First-principles data

Within r²SCAN ΔSCF on HSE06+D3(BJ) geometries, an added F atom (bonded to 1 Hf at 1.91 Å; at the interface) at a Se vacancy with added 2 F (charge -2; 1.2 Å into the monolayer WSe2 from the interface) in a stack of amorphous HfO₂ film on a monolayer of WSe₂ (remark: atoms' shifts narrowly missed their lab check; one small model of the interface) is found to have a F 1s core binding energy relative to EV of monolayer WSe₂, with one-line calibration to experiment of 683.10 eV.
Tin substituting for tantalum in C1 Ta2 [P3̄m1] (rich limits set by the pure elements or spontaneous vacancies, ignoring other compounds) was studied in PBEsol on r²SCAN geometries (remark: not checked against measurements), where its solution energy of Sn under Ta-rich conditions, relative to bulk Sn equals 3.25 eV and its solution energy of Sn under C-rich conditions, relative to bulk Sn equals 2.25 eV.
a single Mn adatom on 3% biaxially tensile-strained W(110) was studied in RPBE (remark: the same calculation in r2SCAN+rVV10 missed its lab check on metal adatoms; functionals disagree on its spin), where its adatom adsorption energy E_ads (gas-phase atom as zero, negative if bound) equals -3.134 eV.
Within HSE06-D3(BJ), the band of the O-H stretch of hydrogen-bonded OH bonded to Si (one mode per cell) at the reacting site before the step O-HfCl3* + H2Se → O-HfCl2(SeH)* + HCl (earlier: HfCl4 binds at O-H and loses Cl as HCl) on α-cristobalite SiO₂(101) surface with 4.9 single silanol groups per nm² (1.6 nm² cell) (remark: not checked against measurements) is found to have an IIR per cell (E ⊥ surface) of 130 km/mol.
O_i near the a-HfO₂/a-In₂O₃ interface (3.1 Å into the amorphous HfO2 from interface 1, bonded to 3 Hf at charge 0, bonded to 3 Hf at charge -2) was studied in HSE06 (remark: one site in one model; includes a wider rearrangement of the stack; the defect moves or rebonds away from this site; not converged with the cell's size; its depth differs with its charge; this method missed its lab check; includes rebonding), where its mass-weighted structural difference between the equilibrium geometries in charge states 0 and -2 equals 14.9 amu^½ Å.
Within HSE06 on r²SCAN+rVV10 geometries, Mg-substituted polar orthorhombic ZrO₂ with Mg on 3.12% of cation sites, having compensating vacancies on 1.56% and uncompensated vacancies on 3.12% of its O sites (stress-free, one quasi-random Zr31MgO61 cell, uniform polarization reversal through the tetragonal structure) is found to have a calculated band gap Eg (at the transition state) of 2.24 eV.
The reaction In* + DME(g) → In(DME)* (DME = 1,2-dimethoxyethane) at a top In atom (originally bonded to 6 F) on InF3(01-12) (1.17 nm² cell) was studied in rev-vdW-DF2//r²SCAN+rVV10 (remark: not checked against measurements), where its ΔE_uptake of the ligand equals -1.08 eV.
An O atom (neighbours Ga at 1.82 Å (which has 4 O), Zn at 1.91 Å (4 O), Zn at 1.94 Å (4 O); 2.64 Å from the defect) at interstitial H (charge -1; as H on metal; nearest metals Zn at 1.6 Å, Ga at 1.9 Å, Ga at 2.7 Å, Zn at 2.7 Å and Zn at 3.6 Å) in amorphous oxide with a metal composition of In:Ga:Zn = 1:3:2 was studied in r2SCAN (remark: such values missed their lab check; a learned potential made the glass; usually not the lowest form at this charge), where its C_Q(¹⁷O) equals 5.08 MHz and its EFG asymmetry parameter η equals 0.81.
Within G0W0@ωB97X-D3(BJ)//ωB97X-D3(BJ), gaseous Zr(CH2SiMe3)Cl3 (name: trichloro(trimethylsilylmethyl)zirconium) (remark: not checked against measurements) is found to have an ionization energy of occupied level 1, counted from the highest, degenerate levels grouped of 9.9 eV, an ionization energy of occupied level 2, counted from the highest, degenerate levels grouped of 11.1 eV, an ionization energy of occupied level 3, counted from the highest, degenerate levels grouped of 11.7 eV, an ionization energy of occupied level 4, counted from the highest, degenerate levels grouped of 11.7 eV, an ionization energy of occupied level 5, counted from the highest, degenerate levels grouped of 12.0 eV and an ionization energy of occupied level 6, counted from the highest, degenerate levels grouped of 12.5 eV.
Within HSE06 on r²SCAN+rVV10 geometries, (Y, W) co-doped monoclinic HfO₂ (P21/c) with 12.5% Y and 6.25% W on the cation sites (stress-free, one quasi-random Hf26Y4W2O64 cell) (remark: not checked against measurements) is found to have an energy above the polar orthorhombic phase (Pca2_1) of -57.4 meV per formula unit.
Within RPBE//rev-vdW-DF2, the reaction RuCl4* → RuCl3* + Cl* on Ru(0001) precovered with 5.9 CH3 per nm² (1.02 nm² cell) (remark: the saddle has no imaginary mode on a rigid slab; the layer rearranges into a higher form than its reference, and a lower one may exist) is found to have an activation barrier relative to the adsorbed reactant of 0.24 eV, a transition-state energy relative to the gas-phase reactant of -1.67 eV and a TS energy shift, covered minus clean surface, gas-referenced of 1.96 eV.
Within harmonic transition-state theory on optB88-vdW//rev-vdW-DF2, Si₂H₆* + F* → SiH₃SiH₂* + HF* on Si-terminated Mo₃Si(110) with a F precoverage of 14.8 per nm² (1.35 nm² cell) (remark: the same calculation in rev-vdW-DF2 missed its lab check on clean surfaces' barriers; the surface itself rearranges; the layer rearranges into a lower form than its reference; it may split as it lands; the layer has a lower arrangement that the search missed; the barrier may be too high, as the path starts above the reactants' lowest state; the layer rearranges into a higher form than its reference, and a lower one may exist; may include a further rebuilding of the surface) is found to have a log10 k_fwd (s⁻¹ per site, unit coverages) at 200 °C of -12.2, a log10 k_fwd (s⁻¹ per site, unit coverages) at 300 °C of -8.2 and a log10 k_fwd (s⁻¹ per site, unit coverages) at 400 °C of -5.3.
Within HSE06-D3(BJ)//r²SCAN+rVV10, the reaction HfBr* + F* + HBr(g) → HfBr2* + HF(g) at a top Hf atom (originally bonded to 6 F; already out on the surface, 6.3 Å from its lattice site) on fluorinated m-HfO₂(1̄11) with 18.3 F/nm² (in a rebuilt form of the surface, 1.31 nm² cell) (remark: not checked against measurements; the surface has many rebuilt forms, and lower ones may exist; the surface is metastable, as it has a lower form) is found to have a ΔE_uptake of the ligand of 0.12 eV.
Gold substituting for silicon in zircon-type HfSiO₄ was studied in DD-RSH-CAM, where its E_ZPL (hole capture, initial charge -2) equals 4.46 eV, its lattice relaxation energy for hole capture by the -2 charge state equals 1.17 eV, its avg. phonon energy (h⁺ capture at q = -2) equals 68 meV, its crossing-point barrier for nonradiative multiphonon hole capture by the center in charge state -2 equals 2.32 eV, its photoluminescence peak energy for radiative recombination of a valence-band hole with the defect in charge state -2 equals 3.29 eV and its full width at half maximum of the emission band at 300 K for hole capture at charge -2 equals 0.71 eV.
A Ga atom (bonded to 4 O; 2.53 Å from the defect) at an O vacancy with one H 2.1 Å away (charge -1; as H on metal; the missing O was bonded to 2 Ga and 1 Zn; the metals nearest to the vacant site are Ga at 1.4 Å, Ga at 1.4 Å, Zn at 1.9 Å, Ga at 3.8 Å and In at 3.8 Å) in low-density a-InGaZnO₄ (ρ = 5.24 g/cm³) was studied in r2SCAN (remark: not checked against measurements; a learned potential made the glass; metals trap two of the electrons, and in HSE06 such forms are almost never as stable as charge +1; without the cell's charged background, about 0.2 eV higher per unit of positive charge; with the core hole its sign may differ), where its initial-state Ga 1s core-level binding energy shift relative to the Ga average in the defect-free film equals -0.05 eV and its change in the atom's initial-state Ga 1s binding energy on introducing the defect equals -0.07 eV.
the wet-etch step in which aqueous OH⁻ breaks the Ge-Si bond of the SiGe cluster model GeH₂F-SiH₃ (3 further explicit waters, etchant at 1 mol/L, associative path) was studied in ωB97M-V/SMD//B3LYP-D4 (remark: this method missed its lab check; no saddle was found, so a constrained structure stands in for it; in ωB97M-V/SMD it lies below a neighboring minimum, so is no barrier from that side), where its Gibbs energy of activation Δ‡G for TS1 measured from the isolated reactants (formation of the Ge-O bond, 25 °C) equals 29.4 kJ mol⁻¹.